DFT results

Q: What does r2SCAN+rVV10 give for one Ti atom on free-standing monolayer 1T-PtS2 with one S vacancy in the upper face (where it lands from above, in a periodic sheet of 47 atoms)?
A: The HOMO level, with the atom-side vacuum level as zero is -6.11 eV and the energy of the lowest unoccupied state referenced to the atom-side vacuum level is -4.50 eV.

Task: estimate the optB88-vdW//rev-vdW-DF2 result for the reaction SiN* → N* + Si* on Si-terminated tetragonal WSi2(112) (remark: the same calculation in rev-vdW-DF2 missed its lab check; the surface itself rearranges; the saddle has no imaginary mode on a rigid slab).
Answer: E_a from the adsorbed reactant 0.58 eV

Task: estimate the PBEsol on HSE06 geometries result for a lanthanum-for-zirconium substitution (La(Zr)) in monoclinic ZrO2 (charge 0, spin 1/2, about C1 symmetry, nucleus: La with 7 O at 2.25 to 2.44 Å, part of the defect, 2.37 Å from the atom with the most spin) (remark: a lower, rearranged state exists; the isotropic part lacks core polarization).
Answer: ¹³⁹La isotropic hyperfine coupling constant 92.7 MHz and b(¹³⁹La) (A∥ = a_iso + 2b) 46.0 MHz

Q: What does r2SCAN+SOC + Boltzmann transport with a constant mean free path give for shandite-type Ni3Sn2S2 (cell and coordinates from the r²SCAN meta-GGA) (remark: the same calculation in r2SCAN missed its lab check)?
A: The n_H(295 K) from the magnitude of the mean Hall coefficient is 3.19 ×10²² cm⁻³ and the Hall-effect mobility at 295 K per nm of carrier mean free path is 0.987 cm2/V·s.